Calculated properties

compound; space group; theory; remark; result
Y3CuAl3Ge2; P-62m; GAM; -; E_form -0.45 eV per atom
stannite Cu2HgGeS4; I-42m; r2SCAN; -; minimum optical phonon frequency ω_min at the Γ point (imaginary modes negative) 44.46 cm^-1
Ca2AuP; R3m; r2SCAN; -; E_form -1.01 eV per atom
CaAs2; P2_1/m; MACE-MPA-0 (machine-learned potential); -; "Hill shear modulus 26.13 GPa; Hill Young's modulus EH 66.33 GPa; polycrystalline Poisson's ratio ν (Hill average) 0.270; polycrystalline longitudinal elastic wave velocity vl 4.250 km/s; polycrystalline transverse sound velocity 2.387 km/s; ΘD (elastic) 278.4 K"
Hf2AuNi; Amm2; LDA; -; E_form -0.48 eV per atom
Sr2HgO2Cl2; C2/m; evGW@r²SCAN; -; calculated Eg 6.34 eV
MgZn5S2Se2Te2; P1; HSE06; doubtful: it includes the strain energy of another functional's geometry; formation energy referenced to the Cm phases of Zn3SSeTe and Mg3SSeTe 15.48 meV atom⁻¹
TiAu4; I4/m; EAM (force field); -; average volume per atom 17.4 Å3/atom
ScPdAuZn; F-43m; WC; -; calculated Eg 0.00 eV
NiZnAl; P4_2/mmc; LDA; -; E_form -0.36 eV per atom
NaLiSe; P4_2/mmc; PBEsol; -; bulk modulus B0 30 GPa
LaHfRh2; P4/mmm; r2SCAN; -; resistivity ρ at 300 K 54.1 μΩ·cm